Q: What does DFT-PBEsol give for Ru2Co3Ni3 (P-4m2) (remark: doubtful)?
A: The largest atomic spin magnetic moment is 1.168 μ_B.

Q: What does MACE-MPA-0 (machine-learned potential) give for Hf4AuMgAl6 (C2/m)?
A: The atomic volume is 17.9 Å^3/atom.

Task: estimate the DFT-PBEsol result for CaZnO2 (P3m1).
Answer: min. optical phonon freq. at Γ (imag. as negative) 102.0 cm^-1, ⟨ε_∞⟩ 4.201 and mean long-wavelength refractive index 2.050

Task: estimate the rev-vdW-DF2 result for LaPd5 (P6/mmm) (remark: doubtful: it includes the strain energy of another functional's geometry).
Answer: ΔE_f -0.56 eV/atom

Q: What does DFT-PBE give for GeTaNbO6 (P42nm) (remark: doubtful)?
A: The average electron effective mass is 0.92 m0.

Q: What does optB88-vdW give for a sheet of Ge2PBr (remark: doubtful: the gap is so narrow that the bands may be crossed or inverted)?
A: The calculated band gap is 0.14 eV.

Q: What does DFT-r2SCAN give for Ba2PbSn3O9 (P4/mmm)?
A: The lattice parameter along the a axis is 4.118 Å, the c lattice constant is 12.35 Å, the ρ_calc is 7.788 g/cm^3, the average nearest-neighbour interatomic distance is 2.224 Å, the shortest O nearest-neighbour distance is 2.031 Å and the maximum distance from O to its first-shell neighbors is 2.071 Å.

Task: estimate the LAK result for MgY2NiLi (Cmmm) (remark: doubtful: it includes the strain energy of another functional's geometry).
Answer: ΔE_f -0.12 eV/atom